At the HSE06 (partly with r2SCAN force constants) + T-matrix and Boltzmann transport level, Ca on Si's site in zinc-blende GeSi (F-43m) (ordered model, charge -2, Ca relaxed off the site, no free-carrier scattering, 1e20 defects/cm³) (remark: the same calculation in r2SCAN missed its lab check on dopants that give free carriers; from a small supercell, whose images affect the defect strongly; the real, disordered material conducts heat much less well) shows a phonon thermal conductivity at 300 K with the defect's mass mismatch but unchanged force constants of 128 W m-1 K-1 and a LTC at 300 K with the defect modelled solely by changes in interatomic force constants of 35.4 W m-1 K-1.
According to RPBE-D3//r2SCAN+rVV10, InMe3 adsorbed on dried amorphous SiO2, with strained, exposed Si and 1.4 free OH per nm² (coverage 0.69 per nm², reacted: split into InC2H6 (on O) and CH3 (on Si), 1 In-C bond opened) (remark: the same calculation in r2SCAN+rVV10 missed its lab check; one small patch, and a learned potential made the glass; the surface is metastable, as it has a lower form; other products may be lower) has a reactive adsorption energy E_ads vs. gas-phase adsorbate (more negative = stronger binding) of -2.88 eV.
According to rev-vdW-DF2, the reaction HCOOH* → CHOH* + O* on Mo(110) precovered with 10.7 O per nm² (1.12 nm² cell) (remark: not checked against measurements; the layer rearranges into a lower form than its reference; the layer has a lower arrangement that the search missed) has a Δ_rE for separately adsorbed species of -1.02 eV.
At the r2SCAN with semicore states level, an O atom (bonded to 2 In and 2 Zn at 1.94 to 2.43 Å) in amorphous InGaZnO4 of low density (5.24 g/cm³) (defect-free, quenched sample 7) (remark: such values missed their lab check; a learned potential made the glass) shows a ¹⁷O quadrupole coupling constant (C_Q) of 2.28 MHz.
At the binary-encounter-Bethe (BEB) theory on Hartree-Fock orbitals with an ωB97M-V threshold level, gaseous SnCl2Br (name: bromodichlorotin) (remark: not checked against measurements) shows a Maxwellian electron-impact ionization rate coefficient at T_e = 2 eV of 3e-16 m³/s, a Maxwellian electron-impact ionization rate coefficient at T_e = 3 eV of 2.7e-15 m³/s, a Maxwellian electron-impact ionization rate coefficient at T_e = 5 eV of 1.9e-14 m³/s and a Maxwellian electron-impact ionization rate coefficient at T_e = 10 eV of 9.9e-14 m³/s.
According to r2SCAN-D4//ωB97X-D3(BJ), the gas-phase reaction MoO2Br2 + SiH(OSiH3)3 → MoH(O)2Br + SiBr(OSiH3)3 (second reactant: a molecular model of a hydride; surface modeled: silica) (remark: not checked against measurements) has an enthalpy barrier at 298 K with respect to the free reactants on the singlet potential energy surface of 95.3 kJ mol⁻¹.
According to r2SCAN meta-GGA, an O atom (bonded to 3 Hf at 2.04 to 2.13 Å; 2.6 Å from the defect's centre; 4.3 Å into the monoclinic HfO2(010) from the electrode's outer plane) at F on O's site (2.1 Å into the monoclinic HfO2(010) from the electrode's outer plane) in a stack of monoclinic HfO2(010) slab contacted on both sides by TiN(001) (remark: one small model of the interface; the stack has a lower, rebuilt form; includes a wider rearrangement of the stack; atoms move off their sites) has a ground-state net Bader charge on the oxygen atom of -1.32 e and an occupancy gain of the atom carrying the core hole (states within about ±1 eV of E_F) of 0.01.
According to B2GP-PLYP-D3(BJ)//ωB97X-D3(BJ), the gas-phase dissociative electron attachment e⁻ + AsHF2 → AsHF⁻ + F (remark: not checked against measurements) has a thermochemical threshold E_th(0 K) of 3.45 eV.
According to transition-state theory on r2SCAN+rVV10, the reaction Si4H10(g) → Si2H5* + Si2H5* (dissociative adsorption) at the two atoms of one dimer (bare Si and bare Si) on chlorine-passivated (2×1) reconstruction of the silicon (001) surface, outside the reaction site (slab model with a 2.36 nm² lateral cell) (remark: this method missed its lab check on barriers; a lower path may exist) has a log10 of the number of barrier crossings per second per free site from the gas at 1 Torr, 400 °C of 0.4, a log10 of the number of barrier crossings per second per free site from the gas at 1 Torr, 600 °C of 0.3, a log10 of the number of barrier crossings per second per free site from the gas at 1 Torr, 800 °C of 0.3, a log10 of the number of barrier crossings per second per free site from the gas at 1 Torr, 1000 °C of 0.3, a log10 of the rate coefficient in s⁻¹ for crossing the barrier out of the adsorbed state at 400 °C of 7.6 and a log10 of the rate coefficient in s⁻¹ for crossing the barrier out of the adsorbed state at 600 °C of 8.8.
According to scalar-relativistic r2SCAN, an isolated neutral Al–Te atom pair (lowest-lying state found, unrestricted orbitals) has a ⟨S²⟩ at 0.5 Å of 0.98, a ⟨S²⟩ at 0.6 Å of 0.76, a ⟨S²⟩ at 0.7 Å of 0.75, a ⟨S²⟩ at 0.8 Å of 0.75, a ⟨S²⟩ at 0.9 Å of 0.75 and a ⟨S²⟩ at 1 Å of 0.75.
At the HSE06 hybrid DFT level, Bi3Sr (No. 221) (r²SCAN geometry) (remark: without dispersion, so weakly bound layers or chains may lie too far apart) shows an average carrier speed at the Fermi level of 12.3 ×10⁵ m/s.
At the r2SCAN+rVV10 level, RP-phase Ca3Hf2O7 ((001) film at 0% biaxial strain, space group Cmc21) (remark: not checked against measurements) shows an effective coordination number of Hf of 6, a maximum displacement of hafnium atoms from their ideal sites of 0.12 Å and a maximum displacement of oxygen atoms from their ideal sites of 0.67 Å.
At the r2SCAN+rVV10 level, the reaction Si2H6(g) → Si2H5* + H* (dissociative adsorption) at the two atoms of one dimer (bare Ge and bare Ge) on chlorine-passivated (2×1) reconstruction of the germanium (001) surface, outside the reaction site (slab model with a 2.56 nm² lateral cell) (remark: this method missed its lab check on barriers) shows a barrier height referenced to the adsorbed state of 0.78 eV, a transition-state energy relative to the separated reactants of -0.17 eV, a reverse reaction barrier of 1.65 eV and an overall activation energy, largest rise from any state to a later one of 0.78 eV.
According to r2SCAN-D4//rev-vdW-DF2, the sublimation In3(C2H6Sb)3(Me)6(s) → In3(C2H6Sb)3(Me)6(g) (C2H6Sb has SMILES [CH3][Sb-][CH3]) (molecular crystal, space group P21/c, 4 formula units per primitive cell) (remark: the same calculation in rev-vdW-DF2 missed its lab check on differences between like compounds) has a magnitude of the static lattice energy (vibrations neglected) of 145.8 kJ mol⁻¹, an enthalpy of sublimation at 298 K of 141.7 kJ mol⁻¹ and a van der Waals (D4) contribution to the static-lattice sublimation energy of 97.5 kJ mol⁻¹.
According to PBE0-D3(BJ)/SMD//B3LYP-D4, the aqueous cleavage of the Si-Ge bond of Si(GeH3)(OH)2-GeH3 (a cluster model of SiGe) by two HF (3 further explicit waters, etchant at 1 mol/L, its parts already together, associative path) (remark: this method missed its lab check) has a Gibbs free energy of association of the separated reactants into the reactant complex at 25 °C of 19.8 kJ mol⁻¹, a Gibbs free energy of the first transition state (Si-F bond formation) relative to the separated reactants at 25 °C of 61.2 kJ mol⁻¹, a Gibbs free energy of the first intermediate (adduct) relative to the separated reactants at 25 °C of 51.0 kJ mol⁻¹, a Gibbs energy at 25 °C of the second transition state, where the silicon–germanium bond breaks, referenced to infinitely separated reactants of 67.6 kJ mol⁻¹, a ΔG of the second intermediate vs. separated reactants (bond broken, new group bound to the center, 25 °C) of 45.1 kJ mol⁻¹ and a G_rel of the 3rd TS (2 H transfers, T = 25 °C, separated reactants as reference) of 50.6 kJ mol⁻¹.
According to r2SCAN + Kubo-Greenwood on PBEsol geometries, amorphous TaSi2 (melt-quenched, atoms at rest) (remark: this method missed its lab check on glasses; such Si-rich glasses come out far too low; a learned potential made the glass) has a ρ_0 of 189 μΩ cm.